At the rev-vdW-DF2 level, the band of the rock of CH3 bonded to C (mixed with the C-C stretch of CH3 bonded to C; the 2nd highest in wavenumber of 3 such; one mode per cell) at the reacting site after the step O-H* + SiMe3(OEt) → O-SiMe2(OEt)* + CH4 on OH-terminated α-cristobalite SiO2(101) with 4.9 single Si-OH groups per nm² (cell area 1.6 nm²) (remark: such values missed their lab check in r2SCAN+rVV10; the product may have lower forms) shows a harmonic wavenumber of 1091 cm-1.

At the hybrid DFT (HSE06) level, S on O's site in beta-Ga2O3 [C2/m] (charge +3, spin 1/2, on the O site with 3 Ga at a mean 1.91 Å, about C1 symmetry, nucleus: Ga with 5 O at 1.88 to 2.03 Å, 2.92 Å from the atom with the most spin) (remark: this charge is never the stable one; the isotropic part lacks core polarization) shows an isotropic ⁶⁹Ga hyperfine coupling a of -19.6 MHz and an axial ⁶⁹Ga hyperfine coupling b (A∥ = a + 2b) of 1.08 MHz.

According to PBEsol ΔSCF on r2SCAN+rVV10 geometries, an N atom (in C8H25N4Zr; bonded to H, 2 C and Zr) of reacted Zr(NMe2)4 (turned into C8H25N4Zr (with H from the slab, on O)) on β-Si3N4(0001) surface with 6.0 OH and 6.0 NH groups per nm² (θ = 0.67 nm⁻²) (remark: its lab check passed, but had no case like this; the surface is metastable, as it has a lower form; other products may be lower) has a core-level N 1s binding energy (from the vacuum level of the adsorbate-free surface, calibrated to one measured line) of 405.87 eV and a core-level N 1s binding-energy shift (relative to the substrate's own line) of 2.96 eV.

At the binary-encounter-Bethe (BEB) theory on G0W0 levels//ωB97X-D3(BJ) level, gaseous disilazane (remark: this method missed its lab check) shows a peak total electron-impact ionization cross section of 11.2 Å².

According to DD-RSH-CAM, Gd substituting for Ga in luzonite-type Ga0.75Al0.25As (ordered alloy) has an only stable charge of 0.00 e.

According to r2SCAN+rVV10, the reaction Si3H8(g) → Si3H7* + H* (dissociative adsorption) at the two atoms of one dimer (bare Ge and bare Ge) on clean Ge(001)-(2×1) (2.56 nm² surface cell) has a zero-point correction to the activation barrier (from the adsorbed state) of -0.05 eV, a zero-point correction to the transition-state energy (relative to the separated reactants) of -0.04 eV, a zero-point correction to the adsorption energy before reaction of 0.01 eV and a zero-point correction to the reaction energy (from the separated reactants to the product) of 0.02 eV.

At the HISS level, a pair made of a C-site vacancy and Sc substituting for Si in 4H-SiC (hk configuration, C(h) and Si(k) sites, total magnetic moment 0 μ_B for q = -1 and 1 μ_B for q = -2) (remark: the spin is unsure; a lower electronic state was found; such values missed their lab check) shows a vertical emission energy if radiative (electron capture at charge -1) of 0.14 eV, a vertical photoionization energy (electron release from charge -2) of 1.22 eV, a vertical emission energy if radiative (hole capture at charge -2) of 2.46 eV and a vertical photoionization energy (hole release from charge -1) of 3.54 eV.

According to DD-PBE0 on HSE06 geometries, a pair made of a native O interstitial and Nb substituting for Hf in monoclinic HfO2 (charge state 0, total spin 1/2, approximate point group C1) (remark: this charge is never the stable one) has a net spin on all the Hf atoms of -0.04 electrons, a net spin on all the Nb atoms of 0.00 electrons and a net spin on all the O atoms of 1.04 electrons.

According to PBE0-D3(BJ), the gas-phase reaction TiCl3(NMe2) → TiHCl3 + MeN=CH2 (remark: not checked against measurements; the saddle lies below the separated products) has an activation entropy at 298 K and 1 bar (one step) of -1 J/(mol K).

At the ωB97M-V//ωB97X-D3(BJ) level, gaseous AsCl2(OiPr) (name: dichloro(isopropoxy)arsine) (remark: the ion is at best metastable) shows a change in the cation's energy on relaxing from the neutral's geometry of -0.76 eV.

At the r2SCAN+rVV10//rev-vdW-DF2 level, SiH2Cl on Ni/Si-terminated NiSi(111) with 8.6 preadsorbed CO per nm² (surface cell area 1.16 nm²) (remark: the same calculation in rev-vdW-DF2 missed its lab check on clean surfaces; the layer rearranges into a higher form than its reference, and a lower one may exist) shows a formation energy (against SiH4(g), HCl(g) and H2(g)) of -1.06 eV and a change in adsorption energy from the clean surface (positive if weaker) of 0.82 eV.

At the hybrid DFT (HSE06) level, polar orthorhombic (Pca21) Hf0.5Zr0.5O2 with La on 6.25% of the cation sites and Cl on 3.12% of the anion sites (stress-free, one quasi-random Hf15Zr15La2O62Cl2 cell) (remark: not checked against measurements) shows a lattice constant a of 5.324 Å, a lattice constant b of 5.112 Å and a lattice constant c of 5.135 Å.

At the HISS level, an O vacancy with added H and F near the interface of HfO2/SiO2 on Si(001) (0.1 Å into amorphous SiO2 from interface 1, the upper Si(001) face against SiO2) (remark: one site in one model; not checked against measurements) shows a passivation reaction energy (negative if exothermic) exchanging atoms with H2 molecules and F2 molecules (Fermi level at mid-gap of Si) of -4.36 eV and a passivation reaction energy (negative if exothermic) from HF (Fermi level at mid-gap of Si) of -1.32 eV.

According to hybrid DFT (HSE06), a pair made of Zr substituting for Al and O substituting for N in wurtzite AlN [No. 186] (charge -1, spin 1/2, about Cs symmetry, nucleus: Al with 4 N at 1.87 to 1.89 Å, 2.95 Å from the atom with the most spin, mean of 2 alike) (remark: the isotropic part lacks core polarization) has an isotropic ²⁷Al hyperfine coupling a of 6.32 MHz and an axial ²⁷Al hyperfine coupling b (A∥ = a + 2b) of 0.99 MHz.

According to r2SCAN+rVV10, the reaction O-H* + O-Zr(C5H5)(NMe2)2* → (O)2Zr(C5H5)(NMe2)* + HNMe2 (later ligand exchange; following O-H* + ZrCp(NMe2)3 → O-Zr(C5H5)(NMe2)2* + HNMe2; the grafted Zr is bonded to one O and one OH of the surface) on hydroxylated hexagonal La2O3(0001), with 10.0 OH per nm² (1.20 nm² cell) (remark: other bonds change too) has a H-N distance at the transition state (a bond that the reaction forms) of 1.27 Å, a Zr-O distance at the transition state (a bond that the reaction forms) of 2.91 Å, a O-H distance at the transition state (a bond that the reaction breaks) of 1.25 Å, a Zr-N distance at the transition state (a bond that the reaction breaks) of 2.37 Å and a lower bound on the transition state's imaginary frequency of 938 cm-1.

At the r2SCAN-D4/SMD//B3LYP-D4 level, the aqueous cleavage of the Si-Ge bond of Si(GeH3)3-GeH3 (a cluster model of SiGe) by HF2⁻ with NH4⁺ (3 further explicit waters, etchant at 1 mol/L, its parts already together, direct path with no adduct) (remark: this method missed its lab check; ωB97M-V's barriers for Ge and SiGe are far above those from measured etch rates) shows a Gibbs energy barrier at 25 °C (largest rise from the reactants or any minimum reached first) of 114.4 kJ/mol and a log10 of the Eyring rate per bond in s⁻¹ (25 °C, 1 mol/L of preassociated etchant) of -7.2.

According to PW6B95-D3(BJ)//ωB97X-D3(BJ), an intermediate formed when WH(O)2Cl undergoes gas-phase ligand exchange with BH3 to yield WH2(O)2 and BH2Cl (singlet, whose only reacting bonds are the old W-Cl and the new W-H, off the path) (remark: not checked against measurements) has an enthalpy at 298 K relative to the separated reactants of -143.4 kJ/mol.

According to DFT (PBEsol), a random distribution of Zr on the Al sublattice of Ru-Al compound RuAl [No. 221] (c = 2.8/100 per lattice site, or 6% relative to Al sites only) has a root-mean-square displacement of the atoms from their lattice sites of 0.04 Å and a largest principal strain against the perfect crystal at equal volume (in any cell, uncertain by up to 2 points) of 0.2 %.

At the r2SCAN on r2SCAN+rVV10 geometries level, an F atom (in ClF, which has no bond to the surface; bonded to Cl) of reacted ClF3 (split into ClF (with no bond to the surface), CH3F (with CH3 from the slab, with no bond to the surface) and F (on Si)) on Si(111), with one CH3 on each top Si atom (coverage 0.87 per nm²) (remark: other products may be lower; less sure, as electrons probably drifted into a level that the hole pulls down; a charge-transfer final state, so the main line may lie higher) shows a Bader charge of F (with the core hole, counting its charge) of 0.06 e and an adsorbate's gain of Bader electrons with the core hole (which overstates the charge transfer) of 0.69.

At the PBEsol on rescaled r2SCAN geometries level, cleavage through a sheet of Ir on Rh sites in the (111) plane of Rh [Fm-3m] (4.0 Ir per nm² or 1 per 4 primitive cells of the plane, neutral cell, cut between atomic planes 2.19 Å apart) (remark: the same calculation in r2SCAN missed its lab check) shows a change in the relaxed work of separation per Ir atom (its segregation energy from the crystal to the new surface, negative if it embrittles) of 0.11 eV and a relative change in the relaxed work of separation (from the pure crystal's) of 1.4 %.

According to r2SCAN ΔSCF on r2SCAN+rVV10 geometries, an N atom (bonded to 2 C and Ta; one of 3 alike) of intact adsorbed Ta(NMe2)5 on bare α-Al2O3(0001) (coverage 0.73 per nm²) (remark: its lab check passed, but had no case like this; partly dissociated, with a bond stretched by over 18%; at best metastable, as a reacted form is lower) has a core-level N 1s binding energy (from the vacuum level of the adsorbate-free surface, calibrated to one measured line) of 403.70 eV.

At the DFT (PBEsol) level, the band of the symmetric Ru-Si stretch of SiH bonded to three Ru (one mode per cell) at the reacting site after the step SiH3* → SiH2* + H* (earlier: SiH4 dissociates at its bond to H) on clean Ru(0001) (cell area 1.0 nm²) (remark: such values missed their lab check in r2SCAN+rVV10; other bonds also changed, which the equation doesn't show; the product may have lower forms) shows a harmonic wavenumber of 424 cm-1.

At the r2SCAN + T-matrix and Boltzmann transport level, interstitial B in B3 AlP (defects of charge +1 at 1 × 10²⁰ cm⁻³, no scattering by free electrons or holes) (remark: this method missed its lab check on dopants that give free carriers; the defect's scattering is probably a little low) shows a reduction of the lattice thermal conductivity at 300 K of 55 % and an added thermal resistivity at 300 K of 12 m K/kW.

At the r2SCAN+rVV10 level, tetragonal (P42/nmc) ZrO2 co-doped with 3.12 at.% La and 3.12 at.% V (cation basis) (stress-free, Zr30LaVO64 SQS supercell, one configuration) (remark: not checked against measurements) shows a mean optical permittivity of 5.13.

According to DFT (r2SCAN), a freestanding 1.16-nm-thick (110)-oriented thin film of Al-Sc compound Al2Sc [No. 227] (9-layer slab, Al-terminated on both sides) (remark: not checked against measurements) has an excess energy over the bulk crystal (0 K, surplus atoms referred to Al metal) of 0.279 eV/atom and an excess energy per nominal surface area (0 K, surplus atoms referred to Al metal) of 1.44 J/m².

According to DD-PBE0 on HSE06 geometries, a pair made of interstitial O and P substituting for Ge in zinc-blende Si0.5Ge0.5 (an ordered alloy, charge 0, spin 1/2, about Cs symmetry, nucleus: P with 1 O at 1.59 Å and 3 Si at 2.31 to 2.32 Å, part of the defect and with the most spin) (remark: this charge is never the stable one; probably depends on the cell's size; sensitive to the k-mesh) has a net spin on the atom (in its Voronoi cell) of 0.103 electrons.

At the DFT (r2SCAN) level, a primary knock-on silicon atom in Si2N2O (sinoite structure (c < b < a), 3 N and 1 O neighbours, 200-atom cell, 0 K, knock-on about 3° from the line of one bond, heading away from that neighbour, 68° from a bonded-neighbour direction, polar angle 81° from c, line of flight 1.6 Å from the N atom 0.7 Å ahead, one 42.8 eV recoil event) (remark: not checked against measurements) shows an energy stored in the relaxed damage of 20.83 eV.

According to optB88-vdW on rev-vdW-DF2 geometries, an ordered monolayer of the amine C8H19N (R-NH2 → RNH2*, R = octyl) on clean β-Mo2N (001) surface (grafting density 3.69 molecules/nm², 2 per simulation cell) (remark: not checked against measurements; r2SCAN+rVV10's magnetism here may be an artefact; noisy by about 0.05 eV) has a work function of the uncoated surface of 4.15 eV.

According to r2SCAN+rVV10//rev-vdW-DF2, C atom adsorbed on Ir(111) at a CO precoverage of 7.8 nm⁻² (surface cell area 1.03 nm²) (remark: the same calculation in rev-vdW-DF2 missed its lab check on clean surfaces) has a formation energy (against CH4(g) and H2(g)) of 1.88 eV and a change in adsorption energy from the clean surface (positive if weaker) of 0.47 eV.

According to RPBE//rev-vdW-DF2, MoOCl4* dissociation into MoCl4* and O* on Si-terminated Mo3Si(110) with 14.8 preadsorbed H atoms per nm² (surface cell area 1.35 nm²) (remark: the saddle has no imaginary mode on a rigid slab; the layer rearranges into a higher form than its reference, and a lower one may exist; the saddle is mainly another motion than the bond's breaking) has an energy of the transition state less that on the clean surface, both relative to the gas of 0.98 eV.

According to PBEsol at r2SCAN's lattice, a pair made of interstitial Li and Zn substituting for Ga in zinc-blende GaAs (charge state 0, C_2v symmetry) has a mean distance from Li to 4 As neighbours (for the defect's Li, 64-site cell, one k-point) of 2.501 Å.

At the r2SCAN molecular dynamics level, the recoil ejection of NH2 from the surface of GaN(10-10), with one NH2 on each top Ga and one H on each top N (kick along the outward normal to the group NH2 as a whole, which has 1 N-Ga bond to the surface and whose N lies 0.73 Å below the highest atom, 0.99 nm² cell at 0 K, one trajectory after a recoil of 4.192 eV) shows a force pulling the NH2 back (at 7.94 fs) of 2.96 eV/Å, a force pulling the NH2 back (at 16.9 fs) of 2.35 eV/Å, a force pulling the NH2 back (at 30.4 fs) of 1.08 eV/Å, a force pulling the NH2 back (at 48.4 fs) of 0.47 eV/Å, a force pulling the NH2 back (at 70.9 fs) of 0.26 eV/Å and a force pulling the NH2 back (at 97.9 fs) of 0.07 eV/Å.